* bare Ru(0001) versus methylated amorphous SiO2 (a model of SiOCH), with 2.8 Si-CH3 and 1.4 OH per nm², initial uptake of bis(cyclopentadienyl)ruthenium after the inhibitor acetic acid (100 Pa; a layer with a one-molecule gap in each cell wherever it stays, which leaves SiOCH with none), precursor at 10 Pa: transition-state theory on r²SCAN+rVV10 (no better than guessing on published processes) (remark: this method missed its lab check on sticking probabilities; first steps on ideal surfaces, not a film's selectivity; one patch of a glass that a learned potential made; the slab may have a lower form; this approach missed its lab check on selectivity; uptake on Ru(0001) is rough; uptake on SiOCH may be too low) orders of magnitude by which uptake on Ru(0001) is faster than on SiOCH at 150 °C -5.4, orders of magnitude by which uptake on Ru(0001) is faster than on SiOCH at 250 °C -5.2, orders of magnitude by which uptake on Ru(0001) is faster than on SiOCH at 350 °C -5.1
* aqueous cleavage of the Hf-O bond of Hf(OH)3-OY(OH)2(H2O) (a cluster model of doped or mixed HfO2) by HF with H3O⁺, 3 further explicit waters, etchant at 1 mol/L, its parts already together, a path on which the metal first binds the new group: ωB97M-V/SMD//B3LYP-D4 (remark: this method missed its lab check; includes the metal's uptake of water; the metal may hold too few waters; forms with a further bridge, which can be much lower, were left out) electronic energy of the product complex relative to the isolated reactants -277.2 kJ mol⁻¹